Calculated properties

gallium aluminum nitride (Ga2AlN3) (Imm2), (001)-plane biaxial strain: -1%; r2SCAN meta-GGA; volume: 11 Å³/atom